Relaxed structures from a DFT study of one impact of a neutral 35 eV Ar atom on Si(100)-(2×1), with one F on each dimer atom; incident along the normal, aimed at a point 0.1 Å from the highest atom, on a line that passes 0.11 Å from F 1.5 Å above the top and 0.60 Å from Si at the top

They can include metastable forms, forms that only their symmetry keeps from distorting, and reference structures, such as a clean host or a free molecule. Many lattices were held, and may come from another functional. Learned potentials proposed many of the starting structures, and made any amorphous part.

A slab after an impact (16 F, 32 H and 144 Si atoms), relaxed in r2SCAN with the first 64 atoms held:
192
Lattice="10.8715 10.8715 0 -10.8715 10.8715 0 0 0 27.2" pbc="T T F"
H 0.805 0.805 2.004
H 1.912 1.912 2.004
H -1.914 3.522 2
H 3.523 3.523 2.004
H -0.804 4.632 2
H 4.63 4.63 2.004
H -4.63 6.241 2.004
H 0.804 6.24 2
H 6.241 6.241 2.004
H -3.523 7.348 2.004
H 1.914 7.35 2
H 7.348 7.348 2.004
H -7.35 8.957 2
H -1.912 8.959 2.004
H 3.522 8.957 2
H 8.959 8.959 2.004
H -6.24 10.068 2
H -0.806 10.066 2.004
H 4.632 10.068 2
H 10.066 10.066 2.004
H -4.632 11.675 2
H 0.805 11.677 2.004
H 6.24 11.675 2
H -3.522 12.786 2
H 1.912 12.784 2.004
H 7.35 12.786 2
H -1.914 14.393 2
H 3.523 14.395 2.004
H -0.804 15.503 2
H 4.63 15.502 2.004
H 0.804 17.111 2
H 1.914 18.221 2
Si 0 0 2.927
Si -2.718 2.718 2.927
Si 2.718 2.718 2.927
Si -5.436 5.436 2.927
Si 0 5.436 2.927
Si 5.436 5.436 2.927
Si -8.154 8.154 2.927
Si -2.718 8.154 2.927
Si 2.718 8.154 2.927
Si 8.154 8.154 2.927
Si -5.436 10.872 2.927
Si 0 10.872 2.927
Si 5.436 10.872 2.927
Si -2.718 13.589 2.927
Si 2.718 13.589 2.927
Si 0 16.307 2.927
Si -1.359 1.359 4.286
Si -4.077 4.077 4.286
Si 1.359 4.077 4.286
Si -6.795 6.795 4.286
Si -1.359 6.795 4.286
Si 4.077 6.795 4.286
Si -9.513 9.513 4.286
Si -4.077 9.513 4.286
Si 1.359 9.513 4.286
Si 6.795 9.513 4.286
Si -6.795 12.231 4.286
Si -1.359 12.231 4.286
Si 4.077 12.231 4.286
Si -4.077 14.948 4.286
Si 1.359 14.948 4.286
Si -1.359 17.666 4.286
Si -2.714 5.435 5.63
Si 0.002 8.148 5.628
Si -8.154 10.874 5.631
Si 2.729 10.857 5.62
Si -5.439 13.59 5.629
Si -0.003 13.588 5.644
Si 5.441 13.587 5.635
Si -2.746 16.324 5.609
Si 2.719 16.308 5.65
Si 0.001 19.028 5.636
Si 0.003 2.719 5.653
Si 2.719 5.436 5.652
Si -5.437 8.152 5.657
Si 5.44 8.159 5.66
Si -2.717 10.871 5.655
Si 8.158 10.871 5.656
Si -1.432 14.943 6.945
Si -1.363 4.098 6.997
Si -4.061 6.779 7
Si 1.352 6.812 6.997
Si -6.815 9.52 7.001
Si -1.349 9.489 6.995
Si 4.077 9.538 7.012
Si -9.489 12.225 7.001
Si -4.102 12.235 6.997
Si 1.362 12.185 6.971
Si 6.794 12.25 7.008
Si -6.773 14.942 7
Si 4.093 14.947 6.999
Si -4.052 17.668 7.015
Si 1.352 17.671 7.001
Si -1.333 20.379 7.012
Si 2.776 13.505 8.317
Si -0.113 16.338 8.278
Si -2.723 2.754 8.357
Si -5.389 5.399 8.375
Si -0.011 5.464 8.357
Si -2.69 8.121 8.366
Si 2.707 8.176 8.351
Si 0.031 10.822 8.354
Si -10.834 10.865 8.365
Si -5.465 10.886 8.365
Si 5.438 10.902 8.377
Si -8.117 13.573 8.36
Si -2.77 13.617 8.355
Si -5.409 16.296 8.358
Si -2.668 19.011 8.382
Si 2.675 19.064 8.38
Si 1.056 14.653 9.345
Si -1.349 1.373 9.64
Si 1.374 4.087 9.639
Si 4.089 6.809 9.641
Si -6.722 6.865 9.621
Si -4.076 9.504 9.647
Si -1.427 12.16 9.598
Si 6.815 9.515 9.668
Si -4.044 4.082 9.812
Si -1.339 6.802 9.798
Si -9.507 9.539 9.824
Si 1.39 9.516 9.791
Si -6.776 12.241 9.797
Si 4.105 12.24 9.83
Si -4.068 14.978 9.802
Si -1.329 17.671 9.833
F 1.844 15.674 10.539
Si 0.017 2.725 10.958
Si 2.735 5.445 10.96
Si 5.466 8.132 10.982
Si -5.4 8.182 11.033
Si -2.735 10.847 10.983
Si 8.197 10.868 10.975
Si -0.098 13.477 10.96
Si -2.685 5.445 11.202
Si 0.037 8.157 11.178
Si 2.773 10.845 11.195
Si -8.128 10.894 11.202
Si -5.422 13.613 11.18
Si 5.499 13.594 11.22
Si -2.737 16.358 11.209
Si 0.01 19.078 11.236
Si 3.065 16.669 11.334
Si 1.304 1.421 12.444
Si -1.275 4.016 12.45
Si 4.036 4.151 12.441
Si 1.447 6.745 12.446
Si -1.351 9.606 12.428
Si -3.967 12.233 12.435
Si 1.371 12.313 12.401
Si -1.256 14.953 12.401
Si -4.065 6.89 12.485
Si 6.804 6.96 12.506
Si -6.682 9.519 12.492
Si 4.211 9.452 12.467
Si 9.364 9.527 12.499
Si 6.889 12.127 12.464
Si 4.194 15.053 12.586
Si 1.485 17.809 12.631
Si -2.182 2.199 13.631
Si 2.231 3.226 13.632
Si 0.53 4.94 13.634
Si 4.988 5.953 13.622
Si 3.264 7.653 13.63
Si -3.146 8.718 13.642
Si -4.852 10.434 13.65
Si 10.374 11.336 13.62
Si -0.439 11.427 13.615
Si -2.141 13.142 13.619
Si 2.27 14.139 13.61
Si 0.573 15.853 13.61
Si 6.079 10.262 13.685
Si -5.825 6.022 13.794
Si -7.55 7.771 13.819
Si 7.772 8.56 13.968
F -0.094 0.129 15.145
F 5.299 5.535 15.147
F 5.578 10.775 15.135
F -0.072 11.043 15.132
F -2.517 13.494 15.142
F 2.587 13.722 15.131
F 0.163 16.144 15.138
F -2.534 2.582 15.154
F 2.596 2.836 15.151
F 0.161 5.313 15.155
F 2.883 8.02 15.151
F -2.767 8.347 15.159
F -5.218 10.798 15.172
F -5.427 5.699 15.315
F -7.854 8.153 15.347
